Relaxed structures from a DFT study of Ge on In's site at the P core of the 90° Shockley partial in InP (F-43m)

They can include metastable forms and reference structures, such as a clean host or a free molecule. Learned potentials proposed many of the starting structures, and made any amorphous part.

The defect in the dipole's cell (GeIn287P288, charge +1), relaxed in r2SCAN:
576
Lattice="20.4103 -20.5032 0.021 22.9027 20.5032 -0.0398 0 0 16.707" pbc="T T T"
P 11.417 -10.672 0.022
P 28.296 -7.277 0.007
In 8.951 -6.369 0.015
In 23.556 -6.4 -0.002
P 37.687 -3.934 0
P 8.851 -3.815 0.014
In 3.961 -2.983 0.005
In 18.935 -2.987 -0.004
P 19.358 -0.452 -0.009
In 1.104 0.423 0.002
In 8.181 0.4 0.034
P 36.877 2.933 -0.009
P 22.066 2.991 -0.01
In 17.373 3.898 -0.005
In 24.479 3.868 -0.009
P 31.882 6.349 0.038
P 17.439 6.442 0.004
P 24.597 6.42 -0.006
In 34.306 7.249 -0.007
In 19.83 7.28 -0.004
In 27.019 7.26 0
P 12.648 9.786 -0.011
P 19.841 9.831 0.003
P 27.054 9.82 -0.006
In 15.044 10.613 0.031
In 22.236 10.691 -0.01
In 29.473 10.682 0.007
P 22.181 13.248 -0.016
P 29.44 13.243 -0.015
In 17.396 14.02 -0.006
In 24.588 14.1 -0.022
In 19.636 17.491 -0.032
P 3.527 -0.446 0.065
In 31.868 3.771 0.111
P 15.01 13.164 0.09
In 33.162 -3.058 0.233
In 14.54 0.593 0.194
P 33.917 -0.606 0.899
In 12.05 0.592 1.463
P 35.989 -0.63 1.736
P 12.756 -3.72 1.927
In 12.675 -6.298 2.029
P 30.052 -0.504 2.01
In 40.84 0.445 2.035
In 25.364 0.453 2.008
P 11.423 3.037 2.012
In 6.752 3.891 2.03
In 13.784 3.939 2.047
In 9.062 7.273 2.028
In 23.22 17.506 2.049
P 22.832 20.052 2.043
P 17.62 -17.51 2.088
In 20.033 -16.652 2.093
P 19.909 -14.098 2.092
P 27.079 -14.063 2.064
In 15.032 -13.265 2.097
In 22.316 -13.247 2.09
P 15.038 -10.687 2.092
P 22.282 -10.689 2.087
P 29.445 -10.683 2.076
In 31.848 -9.889 2.077
In 10.216 -9.764 2.115
In 17.466 -9.824 2.093
In 24.68 -9.831 2.09
P 17.524 -7.257 2.096
P 24.717 -7.273 2.087
P 31.829 -7.336 2.071
P 10.233 -7.179 2.102
In 19.95 -6.405 2.089
In 27.112 -6.438 2.093
P 27.226 -3.877 2.077
P 5.219 -3.82 2.106
P 20.124 -3.845 2.087
In 36.479 -3.147 2.087
In 22.552 -2.972 2.064
In 29.601 -3.027 2.055
In 7.644 -2.918 2.141
In 15.283 -2.928 2.058
P 15.902 -0.44 2.117
P 22.938 -0.429 2.057
In 4.779 0.425 2.13
In 18.273 0.425 2.108
P 4.388 2.973 2.069
P 18.504 2.982 2.083
P 25.706 2.992 2.063
In 35.55 3.724 2.079
In 28.164 3.81 2.069
In 20.894 3.854 2.086
P 35.508 6.317 2.068
P 21.003 6.41 2.087
P 28.246 6.377 2.078
P 13.838 6.474 2.083
In 30.677 7.236 2.131
In 16.244 7.258 2.094
In 23.402 7.28 2.086
P 16.244 9.805 2.117
P 23.436 9.838 2.083
P 30.707 9.815 2.095
In 18.635 10.658 2.093
In 25.848 10.693 2.082
P 18.583 13.211 2.094
P 25.811 13.254 2.071
In 20.97 14.082 2.075
In 28.228 14.123 2.077
P 20.83 16.638 2.057
In 34.218 -6.54 2.21
P 7.233 -0.38 2.252
P 33.034 2.886 2.253
P 34.111 -3.997 2.365
In 32.352 0.427 2.66
P 12.316 -0.42 3.854
In 28.824 0.423 4.047
In 37.084 0.426 3.993
P 13.865 -7.184 4.15
P 30.632 -4.066 4.13
In 11.647 -2.887 4.088
P 26.443 -0.444 4.131
P 39.556 -0.442 4.053
In 1.127 0.428 4.149
P 14.919 2.974 4.122
P 36.847 2.967 4.149
P 7.872 3.103 4.14
In 39.289 3.837 4.129
In 10.263 3.935 4.11
P 10.253 6.479 4.118
P 24.43 16.643 4.142
In 19.618 17.52 4.126
P 21.223 -17.524 4.18
In 23.625 -16.667 4.182
P 16.274 -14.108 4.179
P 23.502 -14.112 4.178
In 18.696 -13.251 4.178
In 25.897 -13.261 4.171
P 11.422 -10.681 4.194
P 18.675 -10.69 4.176
P 25.849 -10.706 4.174
In 28.244 -9.884 4.169
In 13.836 -9.767 4.171
In 21.087 -9.837 4.176
P 21.139 -7.277 4.173
P 28.247 -7.339 4.176
In 30.653 -6.592 4.18
In 16.315 -6.366 4.18
In 23.54 -6.409 4.173
In 9.032 -6.239 4.193
P 23.692 -3.852 4.164
P 37.674 -3.905 4.191
P 16.444 -3.803 4.186
P 9.066 -3.634 4.199
In 3.934 -2.995 4.184
In 18.913 -2.969 4.171
In 26.089 -2.988 4.166
P 3.531 -0.452 4.173
P 19.36 -0.436 4.234
In 14.711 0.4 4.194
In 21.784 0.434 4.18
P 29.359 2.937 4.184
P 22.087 2.984 4.165
In 17.308 3.829 4.164
In 24.501 3.858 4.158
P 17.406 6.388 4.182
P 24.617 6.417 4.165
P 31.88 6.35 4.244
In 19.8 7.247 4.174
In 34.312 7.238 4.164
In 12.646 7.294 4.164
In 27.038 7.271 4.165
P 12.63 9.84 4.166
P 19.825 9.804 4.178
P 27.083 9.84 4.164
In 15.043 10.615 4.206
In 22.221 10.674 4.171
In 29.504 10.728 4.175
P 22.171 13.232 4.164
P 29.51 13.309 4.158
In 17.386 14.042 4.184
In 24.575 14.087 4.158
In 31.85 3.776 4.336
P 15.014 13.159 4.256
In 8.356 0.584 4.38
In 32.918 -3.122 4.473
P 32.251 -0.637 5.126
In 10.842 0.586 5.652
P 30.175 -0.641 5.952
P 36.117 -0.505 6.137
In 40.813 0.428 6.146
In 29.582 -3.133 6.232
In 25.353 0.459 6.248
P 11.428 3.037 6.174
In 20.888 3.837 6.25
In 28.128 3.849 6.247
In 13.815 3.863 6.221
P 13.826 6.424 6.238
In 9.061 7.268 6.22
P 25.803 13.233 6.243
In 20.965 14.091 6.246
In 28.217 14.101 6.24
P 20.813 16.65 6.221
In 23.208 17.516 6.225
P 22.841 20.067 6.192
P 17.595 -17.523 6.261
In 20.016 -16.667 6.266
P 19.898 -14.109 6.269
P 27.078 -14.072 6.273
In 22.307 -13.259 6.268
In 15.072 -13.223 6.268
P 15.052 -10.658 6.256
P 22.272 -10.699 6.267
P 29.446 -10.686 6.259
In 31.846 -9.878 6.286
In 10.219 -9.768 6.282
In 17.479 -9.816 6.263
In 24.67 -9.84 6.258
P 17.531 -7.257 6.256
P 24.703 -7.284 6.262
P 31.836 -7.333 6.294
P 10.234 -7.182 6.278
In 27.101 -6.461 6.263
In 19.953 -6.408 6.261
In 12.675 -6.301 6.263
P 20.112 -3.853 6.255
P 27.193 -3.907 6.26
P 5.199 -3.85 6.262
P 12.749 -3.717 6.269
In 36.496 -3.052 6.274
In 22.53 -2.979 6.257
In 7.612 -2.925 6.264
In 15.258 -2.915 6.299
P 6.988 -0.437 6.314
P 22.953 -0.442 6.263
In 4.618 0.418 6.296
In 18.117 0.428 6.308
P 4.378 2.977 6.257
P 18.483 2.973 6.255
P 25.69 3 6.255
In 35.639 3.845 6.279
In 6.752 3.88 6.256
P 21 6.397 6.258
P 28.236 6.406 6.264
P 35.556 6.403 6.254
In 16.224 7.246 6.268
In 23.402 7.265 6.252
In 30.665 7.263 6.31
P 16.233 9.798 6.294
P 23.434 9.823 6.255
P 30.703 9.835 6.272
In 18.628 10.647 6.264
In 25.848 10.673 6.253
P 18.582 13.2 6.263
In 34.229 -6.532 6.364
P 15.658 -0.377 6.416
P 33.217 2.94 6.434
P 34.174 -3.987 6.473
In 33.844 0.469 6.819
P 10.572 -0.439 8.027
In 29.118 0.429 8.188
In 37.357 0.401 8.17
In 25.89 -13.212 8.346
P 25.868 -10.66 8.348
In 28.27 -9.833 8.343
P 28.3 -7.275 8.349
P 13.898 -7.232 8.328
P 16.496 -3.843 8.348
In 26.101 -2.963 8.336
In 11.272 -2.906 8.258
P 19.363 -0.455 8.345
P 39.738 -0.458 8.28
P 26.638 -0.438 8.262
In 21.762 0.438 8.329
P 36.874 2.932 8.346
P 7.93 2.978 8.322
P 22.072 2.985 8.344
P 29.392 2.964 8.317
P 14.997 3.107 8.331
In 10.29 3.89 8.274
In 17.373 3.899 8.345
In 24.486 3.864 8.341
In 39.291 3.851 8.324
P 10.251 6.44 8.301
P 24.6 6.416 8.348
In 12.648 7.256 8.328
In 19.829 7.28 8.346
In 34.307 7.25 8.348
P 12.636 9.805 8.345
P 27.056 9.814 8.35
In 22.235 10.691 8.342
P 22.179 13.249 8.334
P 29.441 13.242 8.338
In 17.385 14.024 8.349
In 24.586 14.1 8.33
P 24.447 16.656 8.311
In 19.623 17.489 8.322
P 21.213 -17.527 8.356
In 23.612 -16.665 8.36
P 16.277 -14.095 8.361
P 23.506 -14.105 8.356
In 18.699 -13.241 8.36
P 11.418 -10.671 8.376
P 18.672 -10.68 8.357
In 13.844 -9.801 8.352
In 21.087 -9.829 8.355
P 21.136 -7.267 8.355
In 8.952 -6.369 8.369
In 16.338 -6.397 8.351
In 23.542 -6.405 8.35
In 30.693 -6.436 8.373
P 30.772 -3.868 8.385
P 37.67 -3.931 8.358
P 8.852 -3.814 8.367
P 23.701 -3.843 8.35
In 3.959 -2.983 8.357
In 18.943 -2.989 8.356
P 3.526 -0.446 8.419
In 1.102 0.421 8.354
In 8.181 0.401 8.387
P 17.439 6.443 8.354
P 31.884 6.351 8.396
In 27.023 7.253 8.359
P 19.839 9.832 8.353
In 15.035 10.624 8.384
In 29.473 10.681 8.362
P 14.996 13.176 8.439
In 14.54 0.593 8.546
In 31.867 3.773 8.472
In 33.175 -3.081 8.628
P 33.923 -0.618 9.252
In 12.049 0.593 9.817
P 35.993 -0.628 10.097
P 12.756 -3.721 10.281
In 25.373 0.449 10.336
P 17.621 -17.51 10.441
In 20.034 -16.652 10.446
P 19.909 -14.098 10.445
P 27.079 -14.062 10.42
In 22.316 -13.247 10.443
P 15.037 -10.689 10.447
P 22.282 -10.689 10.44
P 29.445 -10.681 10.429
In 17.465 -9.825 10.448
In 24.68 -9.832 10.438
P 24.716 -7.274 10.437
In 19.949 -6.405 10.448
In 27.111 -6.439 10.426
In 12.674 -6.299 10.383
P 27.227 -3.879 10.426
In 22.551 -2.971 10.447
In 15.283 -2.929 10.411
P 30.038 -0.51 10.366
P 22.943 -0.429 10.413
In 40.843 0.445 10.392
P 4.388 2.973 10.423
P 11.423 3.038 10.365
P 18.503 2.982 10.434
P 25.707 2.989 10.419
In 35.547 3.717 10.435
In 28.166 3.8 10.44
In 6.752 3.891 10.384
In 13.784 3.94 10.397
In 20.894 3.854 10.434
P 35.506 6.312 10.423
P 21.003 6.41 10.437
P 28.248 6.369 10.443
P 13.838 6.476 10.431
In 9.062 7.275 10.382
In 16.243 7.259 10.444
In 23.402 7.279 10.436
P 23.435 9.837 10.434
In 18.635 10.658 10.444
In 25.848 10.693 10.434
P 18.583 13.211 10.443
P 25.811 13.254 10.423
In 20.97 14.082 10.427
In 28.228 14.124 10.429
P 20.83 16.638 10.407
In 23.22 17.506 10.4
P 22.834 20.052 10.399
In 15.03 -13.268 10.451
In 31.848 -9.885 10.45
In 10.216 -9.765 10.469
P 17.523 -7.258 10.454
P 31.828 -7.33 10.464
P 10.232 -7.18 10.456
P 5.219 -3.82 10.457
P 20.123 -3.845 10.458
In 36.493 -3.139 10.465
In 29.603 -3.037 10.471
In 7.644 -2.918 10.493
P 15.902 -0.44 10.468
In 4.779 0.426 10.483
In 18.273 0.425 10.458
In 30.676 7.235 10.487
P 16.243 9.806 10.464
P 30.706 9.814 10.45
In 34.223 -6.547 10.577
P 7.233 -0.38 10.605
P 33.03 2.864 10.615
P 34.131 -4.004 10.762
In 32.337 0.398 11.005
P 12.316 -0.421 12.207
In 37.085 0.427 12.346
In 11.645 -2.887 12.44
P 39.558 -0.441 12.411
In 28.807 0.394 12.395
P 21.225 -17.522 12.533
In 23.626 -16.665 12.536
P 16.276 -14.106 12.533
P 23.503 -14.109 12.532
In 25.898 -13.259 12.526
In 18.699 -13.247 12.532
P 11.421 -10.684 12.548
P 18.68 -10.687 12.531
P 25.85 -10.702 12.527
In 28.247 -9.892 12.523
In 13.835 -9.769 12.525
In 21.094 -9.832 12.53
P 21.151 -7.271 12.53
P 28.242 -7.34 12.519
P 13.863 -7.185 12.504
In 16.314 -6.365 12.536
In 23.554 -6.404 12.525
In 9.031 -6.239 12.547
P 16.438 -3.802 12.542
P 23.736 -3.847 12.542
In 3.935 -2.994 12.536
In 18.905 -2.966 12.531
In 26.136 -2.971 12.514
P 3.533 -0.452 12.527
P 26.423 -0.432 12.487
In 1.13 0.43 12.503
In 14.711 0.399 12.545
In 21.78 0.441 12.528
P 14.919 2.973 12.471
P 22.082 2.989 12.518
P 36.851 2.967 12.503
P 7.872 3.102 12.494
In 17.307 3.828 12.514
In 39.293 3.839 12.483
In 10.263 3.933 12.463
In 24.495 3.859 12.507
P 17.406 6.388 12.531
P 24.614 6.418 12.518
P 10.254 6.477 12.471
In 19.8 7.247 12.525
In 34.31 7.233 12.518
In 12.651 7.282 12.518
In 27.035 7.274 12.52
P 12.64 9.826 12.523
P 19.826 9.803 12.528
P 27.081 9.842 12.518
In 22.222 10.674 12.523
In 29.502 10.729 12.528
P 22.172 13.232 12.515
P 29.509 13.309 12.511
In 17.398 14.037 12.539
In 24.576 14.089 12.509
P 24.432 16.644 12.493
In 19.635 17.523 12.483
In 30.644 -6.61 12.575
P 30.589 -4.04 12.65
P 37.697 -3.909 12.553
P 9.065 -3.634 12.551
P 19.357 -0.433 12.587
P 29.362 2.904 12.561
P 31.878 6.342 12.599
In 15.052 10.603 12.562
P 15.029 13.146 12.612
In 8.356 0.582 12.733
In 31.85 3.767 12.69
In 32.936 -3.141 12.858
P 32.209 -0.682 13.514
In 10.841 0.584 14.005
P 30.125 -0.782 14.323
P 36.099 -0.508 14.482
In 40.818 0.432 14.5
P 11.428 3.034 14.528
P 22.844 20.068 14.546
P 17.602 -17.518 14.614
In 20.022 -16.66 14.619
P 19.906 -14.1 14.623
P 27.078 -14.071 14.627
In 15.073 -13.223 14.622
In 22.316 -13.245 14.621
P 15.054 -10.657 14.609
P 22.291 -10.68 14.62
P 29.447 -10.689 14.613
In 31.855 -9.906 14.642
In 10.218 -9.769 14.635
In 17.481 -9.815 14.617
In 24.69 -9.813 14.612
P 17.535 -7.255 14.609
P 10.232 -7.183 14.631
P 24.744 -7.243 14.615
In 19.957 -6.404 14.614
In 27.157 -6.44 14.617
In 12.673 -6.301 14.617
P 5.199 -3.849 14.615
P 20.118 -3.849 14.608
P 27.388 -3.829 14.611
P 12.744 -3.718 14.622
Ge 29.635 -3.136 14.568
In 36.517 -3.05 14.628
In 22.535 -2.974 14.611
In 7.611 -2.925 14.617
P 22.94 -0.435 14.616
In 4.619 0.419 14.65
In 25.331 0.473 14.601
P 4.378 2.978 14.61
P 18.48 2.976 14.608
P 25.681 3.007 14.609
In 20.883 3.841 14.603
In 28.121 3.846 14.603
In 35.643 3.843 14.632
In 6.753 3.879 14.61
In 13.817 3.855 14.575
P 13.831 6.414 14.591
P 20.997 6.4 14.611
P 28.234 6.403 14.617
P 35.556 6.4 14.608
In 16.228 7.239 14.623
In 9.063 7.263 14.573
In 23.4 7.266 14.605
P 16.241 9.79 14.649
P 23.432 9.825 14.608
P 30.701 9.833 14.624
In 18.635 10.642 14.618
In 25.845 10.677 14.605
P 18.593 13.195 14.618
P 25.802 13.237 14.596
In 20.973 14.091 14.6
In 28.217 14.101 14.593
P 20.826 16.65 14.577
In 23.218 17.518 14.579
P 31.858 -7.358 14.653
In 34.251 -6.553 14.721
In 15.251 -2.913 14.653
P 6.988 -0.438 14.667
In 18.114 0.432 14.661
In 30.663 7.262 14.662
P 34.203 -4.007 14.835
P 15.656 -0.376 14.769
P 33.22 2.932 14.782
In 33.827 0.462 15.182
P 10.571 -0.439 16.382
In 37.349 0.401 16.515
P 30.714 -3.832 16.57
In 11.271 -2.906 16.613
P 39.734 -0.457 16.629
P 26.61 -0.424 16.62
In 29.076 0.408 16.575
In 10.29 3.887 16.628
P 21.214 -17.525 16.71
In 23.612 -16.663 16.714
P 16.28 -14.093 16.714
P 23.507 -14.102 16.709
In 18.702 -13.238 16.713
In 25.89 -13.209 16.698
P 18.678 -10.676 16.709
P 25.868 -10.656 16.703
In 13.844 -9.801 16.705
In 21.093 -9.824 16.707
In 28.271 -9.841 16.698
P 21.149 -7.261 16.705
P 13.897 -7.232 16.68
In 16.337 -6.396 16.702
In 30.683 -6.445 16.692
P 16.491 -3.842 16.698
P 23.747 -3.838 16.678
In 26.151 -2.949 16.692
In 21.755 0.445 16.685
P 29.394 2.942 16.654
P 7.929 2.977 16.676
P 14.998 3.106 16.688
In 39.294 3.852 16.676
P 10.252 6.436 16.655
In 12.653 7.239 16.681
P 24.449 16.656 16.668
